DFT results

## surface reaction between Zn(C2H5)* and RuF5* giving Zn(C2H5)F* and RuF4* on ruthenium (0001)
rev-vdW-DF2 results
remark: further bonds break past the saddle
transition-state Ru–F bond length for the bond being broken: 2.52 Å
length of the forming Zn-F bond in the transition state: 2.10 Å
absolute value of the transition-state imaginary frequency, frozen slab: 112 cm⁻¹
net Bader charge on the adsorbate in the activated complex: -1.21 e
ΔZPE‡ (forward): -0.06 eV